| crystal | space group | system | theory | remark | total spin moment per cell [Bohr magnetons] | largest local magnetic moment (spin contribution) [Bohr magnetons] |
|---|---|---|---|---|---|---|
| InAsS₄ | I4̄, no. 82 | Zn_In center, substituted fraction x = 1/5 | r2SCAN | doubtful: the moment doesn't fit the electron count, so bands are partly filled on this k-mesh | 0.703 | 0.058 |
| SiWO5 | C2/c | In substituting for Si, 1 in 4 | r2SCAN | - | 1 | 0.086 |
| ordered AlAs₀.₂₅Sb₀.₇₅ | P3m1, no. 156 | Vac_Sb (q = 0) center (site 2 of 3), 72-atom supercell | r2SCAN+D3(BJ) | doubtful: the moment doesn't fit the electron count, so bands are partly filled on this k-mesh | 0.500 | 0.059 |
| beta-GaS | P63/mmc | Hf substituting for Ga, 1 in 16 | r2SCAN+D3(BJ)-ATM | - | 1 | 0.267 |